* MnSnS2 in R-3m: DFT (r2SCAN) ħω_p (intraband, unscreened) 4.99 eV, minimum Drude plasma frequency over polarization directions 3.75 eV, lowest plasmon energy ħω_pl 18.66 eV, plasmonic FOM (−Re ε/Im ε) at 633 nm 0.21, solar absorptance α_s (opaque) 42 %, visible light transmission (VLT) through a 10 nm film 38 %
* tetragonal Sr2TiRh4As3 (strontium titanium rhodium arsenide) in P-4m2, tetragonal: DFT (r2SCAN) Ti NQCC (absolute value) 9.30 MHz, max. NQR freq. (Ti) 1.99 MHz
* monoclinic RaHgF4 (radium mercury fluoride) in C2/c, monoclinic: DFT (r2SCAN) energy separation between the two highest valence bands 0.10 eV
* LaZn2Al2 in I4/mmm: DFT (r2SCAN) lightness (L*) 80, CIELAB a* (+ red, − green) -1, CIE 1976 b* coordinate -2, chroma in the CIE L*a*b* colour space 2
* orthorhombic KVF4 (potassium vanadium fluoride) in Pna2_1, orthorhombic: r2SCAN+U average Bader volume of K 19.1 Å³, average Bader volume of V 7.8 Å³, average Bader volume of F 15.1 Å³
* scheelite-type sodium rhenate(VII): DFT (r2SCAN) shear elastic modulus 16.1 GPa, Young modulus 41.4 GPa, Poisson ratio 0.29, density 5.49 g cm⁻³, B 32.3 GPa, A_U 0.13 [measured: density = 5.24 g/cm³]
* monoclinic V4Cr2C3S3 in C2/c, monoclinic: DFT (r2SCAN) sulfur 3p occupation number per atom 4.6, mean energy of the filled sulfur 3p states measured from the Fermi level -5.15 eV
* orthorhombic La2PtZn intermetallic in Amm2, orthorhombic: DFT (r2SCAN) first-neighbor distance r(Pt–Zn) 2.80 Å, first-neighbor distance r(La–Pt) 3.09 Å, first-neighbor distance r(La–Zn) 3.13 Å
* Ag4P3Se4 in P-1: hybrid DFT (HSE06) calculated smallest valence-to-conduction band separation at the same k-point 2.04 eV, calculated band gap including spin-orbit coupling 1.90 eV
* tetragonal Pd2InBi intermetallic in P4/mmm, tetragonal: DFT (r2SCAN) partial DOS of Pd 4d states at E_F per eV and Pd atom 0.21, partial DOS of In 5s states at E_F per eV and In atom 0.094, partial DOS of In 5p states at E_F per eV and In atom 0.34, partial DOS of Bi 6s states at E_F per eV and Bi atom 0.085, partial DOS of Bi 6p states at E_F per eV and Bi atom 0.48
* orthorhombic BaSr2Ni intermetallic in Cmcm, orthorhombic: r2SCAN+rVV10 dip position in the reflection spectrum 470 nm, reflectivity at the dip 53 %
* orthorhombic Pd3Zn5 intermetallic in Fmmm, orthorhombic: DFT (r2SCAN) ε_2 at 3 eV excluding the intraband (Drude) term 9.3, ε_2 at 5 eV excluding the intraband (Drude) term 6.9
* monoclinic Ni2Se3O8 in C2/c, monoclinic: r2SCAN+U bulk modulus divided by modulus of rigidity 1.56, longitudinal speed of sound 4.55 km/s, transverse speed of sound 2.67 km/s, average sound speed v_avg 2.96 km/s, Debye temperature (Θ_D) 366 K, κ_L,min 0.95 W m⁻¹ K⁻¹
* rhombohedral TlCo2CrCl8 (thallium cobalt chromium chloride) in R-3, rhombohedral: r2SCAN+U+rVV10 E_form -1.14 eV per atom
* monoclinic BaIn2ThTe4 (barium indium thorium telluride) in P2/m, monoclinic: r2SCAN+rVV10 electron density-of-states effective mass 1.1 m_e, effective density of states in the conduction band at 300 K 2.9e+19 per cm³, energy separation to the next conduction band 0.56 eV, hole effective mass m_p* 0.28 m_e, valence-band density-of-states effective mass 0.27 m_e, effective density of states in the valence band at 300 K 3.6e+18 per cm³
* triclinic C12H12AgN3O3S in P-1, triclinic: r2SCAN+rVV10 effective electron mass at 9° to the [1−11] direction 2.9 m_e, effective electron mass at 23° to the [1−1−1] direction 12 m_e, effective electron mass at 28° to the [11−1] direction 28 m_e